First-principles data

Task: estimate the HSE06 result for an O atom (bonded to 1 Si at 1.71 Å and 2 Hf at 2.07 to 2.16 Å; 3.0 Å from the defect's centre; 0.2 Å into the monoclinic HfO2 from the interface) at interstitial H (charge +1; 2.2 Å into the amorphous SiO2 from the interface) in a stack of monoclinic HfO2(001) on amorphous SiO2 (remark: one small model of the interface; includes a wider rearrangement of the stack).
Answer: intrinsic-atomic-orbital (IAO) charge of O (ground state) -0.81 e

Task: estimate the HSE06 result for an O atom (bonded to 4 Hf at 2.08 to 2.42 Å; 4.8 Å into the amorphous HfO2 from the SiO2/HfO2 interface nearest the channel's upper face) in a stack of Al-doped HfO2/SiO2 gate stack on Si(001) (remark: one small model of the interface).
Answer: intrinsic-atomic-orbital (IAO) charge of O (ground state) -0.80 e

Q: What does HSE06 give for an O atom (bonded to 2 Si at 1.62 to 1.65 Å with an angle of 153°; 3.1 Å from the defect's centre; 0.9 Å into the amorphous SiO2 from the interface) at an N dangling bond (backed by two Si) with S in place of the N (charge 0; 2.1 Å into the amorphous SiO2 from the interface) in a stack of (001) silicon with a nitrided SiO2 dielectric (remark: one small model of the interface)?
A: The intrinsic-atomic-orbital (IAO) charge of O (ground state) is -0.90 e.